Calculated properties

Formula & Symmetry & Theory & Remark & Result & experimental value \\
\hline
ZnNaKO$_{2}$ & C2/m & r2SCAN meta-GGA & - & m$_{h}$* along the heaviest direction 8.28 m_e; splitting between the top two valence bands at the VBM 0.20 eV; minimum energy separation to the next conduction band for states near the CBM 3.59 eV; minimum VB1–VB2 splitting over states near the VBM 0.10 eV; energy separation between the CBM and the opposite-spin conduction band edge 0.00 eV; abs(E$_{v}$↑ − E$_{v}$↓) 0.00 eV & - \\
YTlS$_{2}$ & R$\bar{3}$m & r2SCAN+rVV10 & - & m$_{h}$* along the heaviest direction 0.60 m_e; splitting between the top two valence bands at the VBM 1.15 eV; minimum energy separation to the next conduction band for states near the CBM 0.11 eV; minimum VB1–VB2 splitting over states near the VBM 1.06 eV & - \\
Na$_{2}$Al$_{2}$O$_{7}$B$_{2}$ & P$\bar{3}$m1 & a calculation of effective masses (r2SCAN on HSE06's structure, without spin-orbit coupling) & or more & m$_{h}$* along the heaviest direction 50 m_e & - \\
In$_{2}$CdS$_{4}$ & I$\bar{4}$ & r2SCAN meta-GGA & - & m$_{h}$* along the heaviest direction 1.26 m_e; splitting between the top two valence bands at the VBM 0.00 eV; minimum same-k energy spacing from the lowest conduction band to the next near the conduction band minimum 1.82 eV; minimum VB1–VB2 splitting over states near the VBM 0.00 eV; energy separation between the CBM and the opposite-spin conduction band edge 0.00 eV; abs(E$_{v}$↑ − E$_{v}$↓) 0.00 eV & In2CdS4 (Fd-3m): hole mass 0.3 m_e \\
InSe & R$\bar{3}$m & r2SCAN+rVV10 & - & m$_{h}$* along the heaviest direction 1.74 m_e; splitting between the top two valence bands at the VBM 1.22 eV; minimum energy separation to the next conduction band for states near the CBM 1.69 eV; minimum VB1–VB2 splitting over states near the VBM 1.12 eV; energy separation between the CBM and the opposite-spin conduction band edge 0.00 eV; abs(E$_{v}$↑ − E$_{v}$↓) 0.00 eV & InSe (γ, R3m): hole mass 0.17 m_e (along c, photoluminescence) \\
ZnSiSbAs & Cc & r2SCAN+rVV10 & - & m$_{h}$* along the heaviest direction 0.49 m_e; splitting between the top two valence bands at the VBM 0.16 eV; minimum energy separation to the next conduction band for states near the CBM 0.00 eV; minimum VB1–VB2 splitting over states near the VBM 0.09 eV; energy separation between the CBM and the opposite-spin conduction band edge 0.00 eV; abs(E$_{v}$↑ − E$_{v}$↓) 0.00 eV & - \\
WHgSr2O6 & #12 & r2SCAN meta-GGA & - & m$_{h}$* along the heaviest direction 29.2 m_e; splitting between the top two valence bands at the VBM 0.40 eV; minimum energy separation to the next conduction band for states near the CBM 1.21 eV; minimum VB1–VB2 splitting over states near the VBM 0.25 eV & - \\
MnKSb & P4/nmm & r2SCAN meta-GGA & or more & m$_{h}$* along the heaviest direction 50 m_e & - \\
Na2Ge2AsP & R3m & DFT (PBE) & - & m$_{h}$* along the heaviest direction 2.58 m_e; hole density-of-states effective mass 3.31 m_e; splitting between the top two valence bands at the VBM 1.06 eV; minimum VB1–VB2 splitting over states near the VBM 0.02 eV; p-type Fermi surface complexity factor N$_{v}$*K* 21.9 & - \\
NaSbS$_{2}$ & Cc & r2SCAN+rVV10 & - & m$_{h}$* along the heaviest direction 1.17 m_e; splitting between the top two valence bands at the VBM 0.55 eV; minimum energy separation to the next conduction band for states near the CBM 1.59 eV; minimum VB1–VB2 splitting over states near the VBM 0.42 eV; heavier-carrier mean m* 0.55 m_e & - \\
CuMg$_{2}$Sr$_{2}$P$_{3}$ & P6$_{3}$/mmc & r2SCAN meta-GGA & - & m$_{h}$* along the heaviest direction 19.317 m_e; splitting between the top two valence bands at the VBM 0.00 eV; N$_{v}$*K* (electrons) 6.0 & - \\
Sr$_{2}$MgB$_{2}$O$_{6}$ & C2/m & r2SCAN meta-GGA & - & m$_{h}$* along the heaviest direction 25.23 m_e; splitting between the top two valence bands at the VBM 0.13 eV; minimum energy separation to the next conduction band for states near the CBM 0.35 eV; minimum VB1–VB2 splitting over states near the VBM 0.00 eV & - \\
Sn$_{2}$ZnMgO$_{6}$ & R3 & r2SCAN meta-GGA & - & m$_{h}$* along the heaviest direction 3.29 m_e; splitting between the top two valence bands at the VBM 0.22 eV; minimum energy separation to the next conduction band for states near the CBM 4.10 eV; minimum VB1–VB2 splitting over states near the VBM 0.06 eV; energy separation between the CBM and the opposite-spin conduction band edge 0.00 eV; abs(E$_{v}$↑ − E$_{v}$↓) 0.00 eV & - \\
ThCuLiI$_{6}$ & R3 & r2SCAN+rVV10 & or more & m$_{h}$* along the heaviest direction 50 m_e & - \\
FeAgSe$_{2}$ & Pmc2$_{1}$ & r2SCAN+rVV10 & - & m$_{h}$* along the heaviest direction 1.52 m_e; splitting between the top two valence bands at the VBM 0.59 eV; minimum energy separation to the next conduction band for states near the CBM 0.00 eV; minimum VB1–VB2 splitting over states near the VBM 0.36 eV & - \\
TlGe$_{2}$IBr$_{4}$ & I4/mcm & r2SCAN meta-GGA & - & m$_{h}$* along the heaviest direction 4.80 m_e; hole density-of-states effective mass 5.21 m_e; splitting between the top two valence bands at the VBM 0.30 eV; minimum VB1–VB2 splitting over states near the VBM 0.00 eV & - \\
PtK$_{2}$Br$_{4}$ & P4/mmm & r2SCAN+rVV10 & - & m$_{h}$* along the heaviest direction 8.11 m_e; splitting between the top two valence bands at the VBM 0.13 eV; minimum energy separation to the next conduction band for states near the CBM 3.72 eV; minimum VB1–VB2 splitting over states near the VBM 0.00 eV; heaviest directional mass among electrons and holes 8.11 m_e; greater of the density-of-states masses m$_{de}$ and m$_{dh}$ 6.84 m_e & - \\
TlBiS2 & R-3m & r2SCAN+rVV10 & - & m$_{h}$* along the heaviest direction 0.33 m_e; splitting between the top two valence bands at the VBM 1.79 eV; minimum energy separation to the next conduction band for states near the CBM 1.35 eV; minimum VB1–VB2 splitting over states near the VBM 1.68 eV; heavier-carrier mean m* 0.25 m_e & - \\
vacancy-ordered double perovskite HfCs$_{2}$Br$_{6}$ & - & r2SCAN+rVV10 & - & m$_{h}$* along the heaviest direction 1.67 m_e; splitting between the top two valence bands at the VBM 0.00 eV; minimum energy separation to the next conduction band for states near the CBM 0.00 eV; minimum VB1–VB2 splitting over states near the VBM 0.00 eV; energy separation between the CBM and the opposite-spin conduction band edge 0.00 eV; abs(E$_{v}$↑ − E$_{v}$↓) 0.00 eV & - \\
CrSI & F-43m & r2SCAN+rVV10 & - & m$_{h}$* along the heaviest direction 3.10 m_e; splitting between the top two valence bands at the VBM 0.16 eV; minimum energy separation to the next conduction band for states near the CBM 0.33 eV; minimum VB1–VB2 splitting over states near the VBM 0.00 eV & - \\
Hg$_{5}$As$_{2}$I$_{4}$ & I$\bar{4}$ & r2SCAN+rVV10 & - & m$_{h}$* along the heaviest direction 1.49 m_e; splitting between the top two valence bands at the VBM 0.24 eV; minimum energy separation to the next conduction band for states near the CBM 1.71 eV; minimum VB1–VB2 splitting over states near the VBM 0.02 eV; energy separation between the CBM and the opposite-spin conduction band edge 0.00 eV; abs(E$_{v}$↑ − E$_{v}$↓) 0.00 eV & - \\
scheelite-type VYO$_{4}$ & - & r2SCAN meta-GGA & - & m$_{h}$* along the heaviest direction 9.83 m_e; splitting between the top two valence bands at the VBM 0.00 eV; minimum energy separation to the next conduction band for states near the CBM 0.00 eV; minimum VB1–VB2 splitting over states near the VBM 0.00 eV; energy separation between the CBM and the opposite-spin conduction band edge 0.00 eV; abs(E$_{v}$↑ − E$_{v}$↓) 0.00 eV & - \\
ZnMnSr$_{2}$Sb$_{2}$F$_{2}$ & P$\bar{4}$m2 & r2SCAN meta-GGA & or more & m$_{h}$* along the heaviest direction 50 m_e & - \\
AgAlO2 & I-42d & a calculation of effective masses (r2SCAN on HSE06's structure, without spin-orbit coupling) & or more & m$_{h}$* along the heaviest direction 50 m_e & - \\
In$_{2}$PbK$_{2}$O$_{6}$ & C2/m & r2SCAN meta-GGA & - & m$_{h}$* along the heaviest direction 26.84 m_e; splitting between the top two valence bands at the VBM 0.29 eV; minimum energy separation to the next conduction band for states near the CBM 3.37 eV; minimum VB1–VB2 splitting over states near the VBM 0.00 eV; energy separation between the CBM and the opposite-spin conduction band edge 0.00 eV; abs(E$_{v}$↑ − E$_{v}$↓) 0.00 eV & - \\
SrBaS$_{2}$ & R$\bar{3}$m & r2SCAN meta-GGA & - & m$_{h}$* along the heaviest direction 1.05 m_e; splitting between the top two valence bands at the VBM 0.02 eV; minimum same-k energy spacing from the lowest conduction band to the next near the conduction band minimum 2.82 eV; minimum VB1–VB2 splitting over states near the VBM 0.00 eV & - \\
Zn$_{3}$SeS$_{2}$ & Pmn2$_{1}$ & r2SCAN meta-GGA & or more & m$_{h}$* along the heaviest direction 50 m_e & - \\
CrKF$_{3}$ & I4/mcm & r2SCAN+rVV10 & - & m$_{h}$* along the heaviest direction 15.07 m_e; splitting between the top two valence bands at the VBM 0.40 eV; minimum energy separation to the next conduction band for states near the CBM 0.00 eV; minimum VB1–VB2 splitting over states near the VBM 0.00 eV & - \\
RbAgTe & P63/mmc & r2SCAN+rVV10 & - & m$_{h}$* along the heaviest direction 3.74 m_e; splitting between the top two valence bands at the VBM 0.00 eV; minimum energy separation to the next conduction band for states near the CBM 0.50 eV; minimum VB1–VB2 splitting over states near the VBM 0.00 eV; energy separation between the CBM and the opposite-spin conduction band edge 0.00 eV; abs(E$_{v}$↑ − E$_{v}$↓) 0.00 eV & - \\
Li$_{2}$GeO$_{3}$ & Cmc2$_{1}$ & r2SCAN meta-GGA & - & m$_{h}$* along the heaviest direction 8.12 m_e; splitting between the top two valence bands at the VBM 0.00 eV; minimum energy separation to the next conduction band for states near the CBM 3.29 eV; minimum VB1–VB2 splitting over states near the VBM 0.00 eV; energy separation between the CBM and the opposite-spin conduction band edge 0.00 eV; abs(E$_{v}$↑ − E$_{v}$↓) 0.00 eV & - \\
GaZn$_{2}$PS$_{2}$ & Imm2 & r2SCAN+rVV10 & - & m$_{h}$* along the heaviest direction 1.67 m_e; splitting between the top two valence bands at the VBM 0.06 eV; minimum same-k energy spacing from the lowest conduction band to the next near the conduction band minimum 0.94 eV; minimum VB1–VB2 splitting over states near the VBM 0.01 eV & - \\
ZnAg$_{2}$I$_{4}$ & Pmn2$_{1}$ & r2SCAN+rVV10 & - & m$_{h}$* along the heaviest direction 2.06 m_e; splitting between the top two valence bands at the VBM 0.08 eV; minimum energy separation to the next conduction band for states near the CBM 0.73 eV; minimum VB1–VB2 splitting over states near the VBM 0.00 eV; heaviest directional mass among electrons and holes 2.06 m_e; greater of the density-of-states masses m$_{de}$ and m$_{dh}$ 1.48 m_e & - \\